DFT results

With r2SCAN+rVV10, we obtain for trigonal InAl5N5Sb [P3m1] a theoretical bandgap energy of 0.00 eV.